dissociative ionization of gaseous SnF2(NH2) into SnF(NH2) + F⁺ + 2 e⁻ by electron impact by PBE0-D3(BJ)//ωB97X-D3(BJ) (remark: not checked against measurements) -> thermochemical onset at 0 K 20.36 eV
Al2O3/GaN(0001) interface, Ga atom (bonded to 3 N at 1.87 Å; 2.2 Å from the defect's centre; 1.3 Å into the GaN from the interface at the Ga face (0001) of GaN) at an O vacancy (charge +2; 0.8 Å into the amorphous Al2O3 from the interface at the Ga face (0001) of GaN) in a stack by r2SCAN ΔSCF on HSE06 geometries (remark: atoms' shifts narrowly missed their lab check; one small model of the interface; the glass has partly ordered; includes a wider rearrangement of the stack) -> Ga 2p binding energy shift referenced to the average in the interior of defect-free GaN 1.57 eV
gas-phase dissociative electron attachment e⁻ + Cu(acac)(N2) → Cu(acac)⁻ + N2, acac: acetylacetonato by ωB97M-V//ωB97X-D3(BJ) (remark: not checked against measurements) -> thermochemical onset at 0 K 0.35 eV
gas-phase dissociative electron attachment e⁻ + MnMe(CO) → Mn(CO)⁻ + CH3 by ωB97M-V//ωB97X-D3(BJ) (remark: not checked against measurements; a structure keeps a stray imaginary mode; spin-contaminated) -> thermochemical onset at 0 K 1.77 eV
Si(001)-(2×1):Cl surface, band of the Ge-Cl stretch of Cl bonded to Ge (one mode per cell) at the reacting site before the step H(g) + Cl* → HCl(g) (at a surface Ge atom next to Ge), 2.4 nm² cell by DFT-PBEsol (remark: not checked against measurements) -> per-cell infrared absorption intensity for light polarized normal to the surface 7.5 km/mol
reaction Co(iPr-dad)2(g) + 2 SiH2Cl2(g) → CoSi2(s) + 2 CH3CH(CH3)NCCHNC(CH3)CH3(g) + 2 H2(g) + 4 HCl(g), iPr-dad: 1,4-diisopropyl-1,4-diazabutadiene by RPBE//rev-vdW-DF2 (remark: this method missed its lab check, putting depositions too far uphill) -> reaction energy (electronic) 4.03 eV, Δ_rG at 200 °C, p_i = 1 bar for every gas -0.10 eV, Δ_rG at 300 °C, p_i = 1 bar for every gas -0.83 eV, Δ_rG at 400 °C, p_i = 1 bar for every gas -1.58 eV
the aqueous cleavage of the Si-N bond of Si(NH2)2(OH)-NHSiH3 (a cluster model of silicon nitride) by HF2⁻ with NH4⁺, 3 further explicit waters, etchant at 1 mol/L, its parts already together, associative path by LC-ωPBE-D3(BJ)/SMD//B3LYP-D4 (remark: this method missed its lab check) -> Gibbs free energy of the third intermediate (adduct) relative to the separated reactants at 25 °C -44.0 kJ/mol, fourth transition-state free energy with respect to infinitely separated reactants (hydrogen transfer, 25 °C) -22.6 kJ/mol, Gibbs free energy of the fourth intermediate (adduct) relative to the separated reactants at 25 °C -24.3 kJ/mol, free energy of the fifth transition state (hydrogen transfer) with respect to the isolated reactants at 25 °C -14.8 kJ/mol, G(fifth intermediate, adduct) − G(separated reactants) at 25 °C -16.0 kJ/mol, G(TS6, Si-N breaking) − G(separated reactants) at 25 °C -0.1 kJ/mol
solid In(CH2tBu)2(acac) (CH2tBu has SMILES CC(C)(C)[CH2-]), molecular crystal, space group P-1, 2 formula units per primitive cell by r2SCAN-D4//rev-vdW-DF2 (remark: the same calculation in rev-vdW-DF2 missed its lab check on differences between like compounds; melting and decomposition are ignored; this method overstates metal-organics' vapor pressures, on average over tenfold) -> log10(p_vap/Pa) at 25 °C -0.6, log10(p_vap/Pa) at 50 °C 0.9, log10(p_vap/Pa) at 100 °C 3.2, log10(p_vap/Pa) at 150 °C 5.0, temperature at which the vapour pressure of the solid reaches 1 Torr 348 K
amorphous InGaZnO4 with a low mass density of 5.53 g cm⁻³, O atom (bonded to 1 In, 1 Ga and 1 Zn at 1.83 to 2.23 Å), defect-free, quenched sample 3 by LAK on r2SCAN geometries (remark: such values missed their lab check; a learned potential made the glass) -> NQCC C_Q for ¹⁷O -3.16 MHz
dissociation of adsorbed SiH3Cl into SiH2Cl* and H* on Si-terminated Mo5Si3(110) by r2SCAN+rVV10//rev-vdW-DF2 (remark: not checked against measurements) -> reaction energy with each species adsorbed separately -0.75 eV
α-quartz SiO2 (P3221, No. 154), fluorine–vacancy complex (FO–VSi), charge 0, spin 1/2, about C1 symmetry, nucleus: Si with 4 O at 1.61 to 1.62 Å, 3.29 Å from the atom with the most spin by hybrid DFT (HSE06) -> Voronoi spin population of the atom 0.000 electrons
He + Ge system (two neutral atoms in free space), lowest electronic state found, spin-unrestricted by scalar-relativistic r2SCAN -> difference between the numbers of majority- and minority-spin electrons at 0.3 Å 2, difference between the numbers of majority- and minority-spin electrons at 0.35 Å 2, difference between the numbers of majority- and minority-spin electrons at 0.4 Å 2, difference between the numbers of majority- and minority-spin electrons at 0.45 Å 2, difference between the numbers of majority- and minority-spin electrons at 0.5 Å 2, difference between the numbers of majority- and minority-spin electrons at 0.6 Å 2
(2×2)-O/Ru(0001) (0.25 ML, hcp hollow), Ga atom (bonded to 3 C, and to O of the surface) of intact adsorbed GaMe3, coverage 0.99 per nm² by r2SCAN ΔSCF on r2SCAN+rVV10 geometries (remark: its lab check passed, but had no case like this; its calibration, in a metal, may not carry over; at best metastable, as a reacted form is lower) -> Fermi-referenced Ga 2p3/2 XPS binding energy calibrated to a single measured peak 1115.96 eV
amorphous In-Ga-O with In:Ga = 3:1, In atom (with a share of the trapped electrons; neighbours O at 2.15, 2.15, 2.16, 2.30 and 2.44 Å; nearest metal In at 3.12 Å; 4.74 Å from the defect) at interstitial H (charge -1; as a hydroxyl; nearest metals In at 2.6 Å, In at 2.6 Å, In at 3.2 Å, Ga at 3.2 Å and In at 3.3 Å) by DFT (r2SCAN) (remark: not checked against measurements; a learned potential made the glass; it may ionize in a larger cell; metals trap two of the electrons, and in HSE06 such forms are almost never as stable as charge +1; without the cell's charged background, about 0.2 eV higher per unit of positive charge; with the core hole its sign may differ) -> initial-state ΔBE(In 1s) vs. the In mean in the defect-free film 0.17 eV, initial-state indium 1s core-electron binding energy minus that of the same atom without the defect 0.19 eV
Cl/Ir(111) with 3.9 Cl atoms nm⁻² adsorbed on the originally clean surface, removal of one surface atom as Ir(g), 0.76 nm² cell by rev-vdW-DF2//r2SCAN+rVV10 (remark: not checked against measurements; an upper bound) -> ΔE_rem (minimum over sites found, any ligands supplied by the surface) 8.29 eV
a-SiC:H (42 at.% H, Si40C44H60), reaction Si-H + H2O → Si-OH + H2 of one molecule with one Si-H bond, at one 1.49 Å bond picked for a low product, with the attacked Si bonded to 1 H and 3 C, and the leaving H to 1 Si by r2SCAN+rVV10 (remark: this method missed its lab check on reaction energies; the glass is a bond-switching model) -> reaction free energy (25 °C, 1 bar of each gas, by-product in the gas phase) -1.08 eV, reaction free energy (400 °C, 1 bar of each gas, by-product in the gas phase) -0.96 eV, reaction free energy (900 °C, 1 bar of each gas, by-product in the gas phase) -0.86 eV
monoclinic HfO2 (P21/c, No. 14), vacant hafnium site (VHf), net spin 1 μB at charge -1 and 0 μB at charge -2, in a metastable form at charge -1 by HISS (remark: one charge is never the lowest (negative U); such values missed their lab check) -> spectral width of the emission at T = 0 K (e⁻ capture, initial q = -1) 0.61 eV
the gas-phase reaction Li(OEt) → Li(OH) + C2H4 by ωB97M-V//PBE0-D3(BJ) (remark: not checked against measurements) -> ΔH^‡(298 K), single step 241.5 kJ/mol, ΔG‡ (298 K, 1 bar), one step 239 kJ/mol, ΔG‡ (500 K, 1 bar), one step 239 kJ/mol, ΔG‡ (700 K, 1 bar), one step 238 kJ/mol
gas-phase ion-pair formation e⁻ + NEt3 → CH3CHN(CH2CH3)2⁺ + H⁻ + e⁻, parent molecule: triethylamine by PBE0-D3(BJ)//ωB97X-D3(BJ) (remark: not checked against measurements) -> thermochemical onset at 0 K 7.99 eV
GaN (P63mc), wurtzite structure, in tension along [2-1-13], other stresses relaxed by DFT (r2SCAN) -> volume change at 1% tensile strain 0.5 %, volume change at 2.5% tensile strain 1.2 %, volume change at 5% tensile strain 2.4 %, volume change at 7.5% tensile strain 3.6 %, volume change at 10% tensile strain 4.8 %, volume change at 12.5% tensile strain 6.0 %
the reaction H2* → 2 H* on Al/Ir-terminated IrAl(110) by rev-vdW-DF2 (remark: not checked against measurements) -> reaction energy with each species adsorbed separately -1.20 eV
amorphous 4:2:3 indium-gallium-zinc oxide, O atom (bonded to 1 In and 2 Zn; to 1 In, 1 Ga and 2 Zn without the defect; 3.91 Å from the defect) at interstitial H (charge -1; as H on metal; nearest metals Zn at 1.7 Å, In at 2.0 Å, Zn at 2.4 Å, Ga at 3.2 Å and In at 3.2 Å) by DFT (r2SCAN) (remark: not checked against measurements; a learned potential made the glass; usually not the lowest form at this charge; without the cell's charged background, about 0.2 eV higher per unit of positive charge; with the core hole its sign may differ) -> initial-state ΔBE(O 1s) vs. the O mean in the defect-free film -0.60 eV, initial-state oxygen 1s core-electron binding energy minus that of the same atom without the defect -0.30 eV
a C dangling bond (backed by three Si) near the interface of SiO2 on 4H-SiC(11-20), 0.9 Å into the 4H-SiC from interface 1 by hybrid DFT (HSE06) (remark: one site in one model) -> total spin moment in charge state +1 0.00 μ_B, shortest bond distance from the C atom, to a neighbouring Si, charge state +1 1.843 Å, partial charge of the carbon atom from intrinsic atomic orbitals, charge state +1 -0.62 e
HBr adsorbed on Si-terminated ZrSi2(021) (axes c < a < b) by detailed balance with unit sticking on r2SCAN+rVV10//rev-vdW-DF2 (remark: the same calculation in rev-vdW-DF2 missed its lab check on binding energies; some starts fell apart, so it may be short-lived) -> log10 of the desorption rate constant in s⁻¹ at 200 °C 11.8, log10 of the desorption rate constant in s⁻¹ at 300 °C 12.3, log10 of the desorption rate constant in s⁻¹ at 400 °C 12.6